DFT-HSE06 predicts that an Al atom occupying a Zn lattice site (Al_{Zn}) in Ca-Mg-Y-Zn compound CaMgYZn (F-43m) (substituted fraction x = 1/8) has a substitution energy of -0.34 eV. MACE-MPA-0 (machine-learned potential) predicts that Zn substituting for In (site 8 of 8) in Mg2In4Ga (P1) (1 in 16) has a substitution energy of 0.16 eV. DFT-HSE06 gives a Hg atom occupying an In lattice site (Hg_{In}) in Ba-Au-Zn-In compound BaAuZnIn (R3m) (substituted fraction x = 1/8) a substitution energy of -0.01 eV. PET-OMat-S (machine-learned potential) gives Ge substituting for In in AgIn2SbTe2 (Cm) (1 in 12) a substitution energy of 0.95 eV. DFT-PBEsol gives a Ta atom occupying an Au lattice site (Ta_{Au}) in A15 AuTi3 (substituted fraction x = 1/8) a substitution energy of 2.16 eV. WC predicts that a P atom occupying a N lattice site (P_{N}) (next to 6 Sc) in scandium aluminum nitride (Sc6AlN7) (R-3) (substituted fraction x = 1/14) (remark: doubtful: it includes the strain energy of another functional's geometry) has a substitution energy of 3.81 eV. r2SCAN+SOC gives Cd substituting for Ca in Ca3TlN (Pm-3m) (1 in 24) (remark: doubtful: it includes the strain energy of another functional's geometry) a substitution energy of 1.49 eV. optB88-vdW gives a Sn atom occupying a Ti lattice site (Sn_{Ti}) in B11 AuTi (substituted fraction x = 1/16) (remark: doubtful: it includes the strain energy of another functional's geometry) a substitution energy of 1.33 eV. r2SCAN+SOC predicts that a Ta atom occupying a Nb lattice site (Ta_{Nb}) in NbTiCN (I4_1md) (substituted fraction x = 1/8) (remark: doubtful: it includes the strain energy of another functional's geometry) has a substitution energy of -0.10 eV. WC predicts that a Na atom occupying a Hg lattice site (Na_{Hg}) in stannite SnHgCu2Te4 (substituted fraction x = 1/4) (remark: doubtful: it includes the strain energy of another functional's geometry) has a substitution energy of -0.54 eV. MS1 gives Ca substituting for Sr in SrZnSb2 (P4/nmm) (1 in 8) (remark: doubtful: it includes the strain energy of another functional's geometry) a substitution energy of 0.31 eV. MACE-MPA-0 (machine-learned potential) predicts that a Sn atom occupying a Sb lattice site (Sn_{Sb}) (10-fold site) in rubidium potassium gold antimonide (RbKAuSb) (Amm2) (substituted fraction x = 1/8) has a substitution energy of 0.98 eV.